Simulation summary

At the MS0 level, Al3Ba4Ga4Si (I-42m, no. 121) (remark: doubtful: it includes the strain energy of another functional's geometry) shows a ΔEf of -0.4 eV/atom.

At the r2SCAN level, BaLi4Sb2 (R-3m, no. 166) (remark: without LO-TO splitting) shows a highest optical phonon frequency at Γ of 367 cm^-1.

According to r2SCAN, Cd5SSe2Te2 (R3m) has a softest optical mode frequency at q = 0 (negative if unstable) of 21.12 cm^-1, an orientation-averaged phonon thermal conductivity at room temperature of 4.011 W m-1 K-1, a lattice thermal conductivity perpendicular to the c axis at room temperature of 4.191 W m-1 K-1 and a directionally averaged lattice thermal conductivity at room temperature without isotope scattering of 4.063 W m-1 K-1.

According to GFN1-xTB (tight binding), Pb3SnTe4 (R-3m, no. 166) has a c44 of 121.6 GPa, a Hill-averaged Poisson ratio of 0.276, a longitudinal sound velocity vl (polycrystalline) of 4.346 km s⁻¹, a transverse sound velocity vt of the polycrystalline aggregate of 2.417 km s⁻¹ and an elastic Debye temperature θD of 261.1 K.

At the DD-r²SCANH level, tetradymite-type Bi2SeTe2 shows a calculated band-gap energy of 0.7 eV. Measurements on it find a band gap of 0.3 eV.

According to PBEsol, monoclinic zinc tungsten oxide has a softest optical mode frequency at q = 0 (negative if unstable) of 87.32 cm^-1, an orientationally averaged electronic relative permittivity εr,∞ of 5.429 and a direction-averaged n(0) of 2.330. Experimentally, it has a refractive index of 2.2.

At the r²SCAN+D4 level, AgLiO4ThTl2 (Cm, no. 8) shows a me* of 0.46 m_e.

According to r2SCAN, Ba2O6Os (P-3m1, no. 164) has a calculated min. direct gap of 1.527 eV.

At the r2SCAN level, Al5CuMoNb (Pmm2, no. 25) shows a ΔEf of -0.4 eV/atom.

According to PBEsol, HfN2Zn (I-42d, no. 122) has a softest optical mode frequency at q = 0 (negative if unstable) of 129.6 cm^-1, an orientationally averaged electronic relative permittivity εr,∞ of 6.826, a direction-averaged n(0) of 2.613 and a birefringence (ne − no) of 0.058.

According to AK13, CsCaIrH6 (F-43m) has an orientationally averaged electronic relative permittivity εr,∞ of 3.060, a direction-averaged n(0) of 1.749 and a birefringence (ne − no) of 0.000.

According to MACE-MPA-0 (machine-learned potential), CuGaO6Sn2 (R3, no. 146) has a c44 of 37.72 GPa, a Hill-averaged Poisson ratio of 0.348, a longitudinal sound velocity vl (polycrystalline) of 5.747 km s⁻¹, a transverse sound velocity vt of the polycrystalline aggregate of 2.774 km s⁻¹ and an elastic Debye temperature θD of 408.3 K.

At the HSE06 level, AlGaSi4Y4 (C2/m, no. 12) shows a longitudinal sound velocity vl (polycrystalline) of 6.011 km s⁻¹, a transverse sound velocity vt of the polycrystalline aggregate of 3.555 km s⁻¹ and an elastic Debye temperature θD of 429.6 K.

According to HISS, Sr2NiCuP2 (P-6m2) has an average DOS within approximately ±0.2 eV of the Fermi level of 0.176 states/eV per atom, a shear modulus (VRH average) of 43.48 GPa, an isotropic Young's modulus in the Voigt–Reuss–Hill (VRH) scheme of 110.1 GPa, a c11 of 149.8 GPa, a c12 of 71.59 GPa and a c13 of 36.44 GPa.

According to LDA, HfSTe (P63mc, no. 186) has a ΔEf of -1.3 eV/atom.

According to Stillinger-Weber (force field), Hg8S3SeTe4 (P3m1) (remark: without LO-TO splitting) has a highest optical phonon frequency at Γ of 327 cm^-1.